Calculated properties

Within RPBE, the ordered Hf0.8Zr0.2C (310) surface (space group I4/m, no. 87) (remark: on (310), C next to Hf, H to C and Hf) is found to have a dissociative adsorption barrier of gas-phase CH4 (RPBE) of 1.444 eV and a CH4 dissociation TS energy (RPBE) of 1.44 eV.